DFT results

## S1 Se1 Sn1 Zn1 (P63mc, No. 186), ε_biax = +0.5% in the (0001) plane
rev-vdW-DF2 results
volume: 26.9 Å3/atom